Simulation summary

* hexagonal B1 Nb5 Si3 [P6_3/mcm]: r2SCAN shear modulus 136 GPa, E-modulus 337 GPa
* orthorhombic As1 In1 Pd4 [Pmc2_1]: r2SCAN magnetic moment per atom 0.00 Bohr magnetons per atom
* n = 3 Ruddlesden–Popper Sr4Ti3O10, bismuth dopant on a titanium site (Bi_Ti): the study of a defect (r2SCAN, against HSE06's band edges, with one trapped carrier's self-interaction removed) defect formation energy at mid-gap under the most favorable growth conditions 1.23 eV
* Bi4Te3Se3 [R3m]: HSE06 computed lowest direct bandgap 0.48 eV, computed band gap including spin-orbit coupling 0.25 eV
* AuSc3O6 [P-1]: r2SCAN+rVV10 computed electronic band gap 2.24 eV
* (001)-oriented tetragonal Hf2 Rh1 Ta2 surface [I4/mmm]: r2SCAN surface formation energy 2.02 J m-2
* rhombohedral Na1 Sb1 Se2 [R-3m], neutral selenium-site vacancy (V_Se): r2SCAN+rVV10 vacancy-induced Δμ_tot 0.00 μB
* tetragonal La1 Mg4 Sn2 [P4_2/mnm]: r2SCAN magnetic moment per atom 0.00 Bohr magnetons per atom
* hexagonal N1 Zr1 [P-6m2], treated as non-magnetic: r2SCAN+rVV10 formation energy per atom -1.61 eV atom⁻¹; vs expt.: N1 Zr1 (cubic, Fm-3m): formation enthalpy = -366 kJ/mol
* orthorhombic Cr1 In1 O4 [Cmmm]: r2SCAN+U formation energy per atom -1.68 eV atom⁻¹
* (101)-oriented orthorhombic CH2 surface [Pnma]: the study of adsorption in HSE06+D4 (starting from r2SCAN+rVV10's structures) CO adsorption energy (HSE06+D4) -0.09 eV
* Rb2KGdI6 [C2], (001) surface: r2SCAN+rVV10 surface formation energy 0.13 J m-2
* MgZn2S3 [Cc]: r2SCAN+U, scaled to measurement r²SCAN+U emission energy E_em of Mn²⁺ 2.23 eV
* Hg2GeSiP4 [I-4]: G0W0 with spin-orbit coupling computed electronic band gap 1.38 eV
* cubic Ca1 Cu6 O8 [Fm-3m], phosphorus interstitial defect (P_i): r2SCAN partial atomic volume of a single added P atom 59.3 Å3, M_tot(host cell + one P atom) − M_tot(host cell) -3.73 μB
* (001)-oriented tetragonal Co4 Ge1 Mn3 surface [I4/mmm]: RPBE surface formation energy 1.89 J m-2
* monoclinic Hf1 O9 V3 [Cc]: r2SCAN+U O vacancy formation energy E_vac at the surface 1.82 eV
* rutile-type MgH2: r2SCAN volumetric mass density 1.45 g/cc, cohesion energy 2.39 eV atom⁻¹; vs expt.: density = 1.45 g/cm³ (tetragonal, 298 K), cohesive energy = 658.3 kJ/mol (enthalpy of atomisation at 298 K)
* TiNb3Sn2C2 [P3m1], interstitial Co: r2SCAN E_bind (single Co interstitial) -2.59 eV, partial atomic volume of a single added Co atom 14.2 Å3, M_tot(host cell + one Co atom) − M_tot(host cell) 0.00 μB
* rhombohedral S3 Y2 [R-3m]: r2SCAN+rVV10 bulk modulus B_0 35 GPa
* Sr16Ge7RuO32 [P1]: r2SCANh magnetic moment per atom 0.00 Bohr magnetons per atom
* rhombohedral B6 Ba6 Hf1 O18 Zn1 [R-3]: r2SCAN cell volume per atom 13.7 Å^3/atom
* monoclinic Co3 In2 O8 [C2/m], neutral oxygen-site vacancy (V_O): r2SCAN+U vacancy-induced Δμ_tot 0.00 μB
* hexagonal Mn1 Sn4 Ti1 [P6_222]: r2SCAN magnetic moment per atom 0.50 Bohr magnetons per atom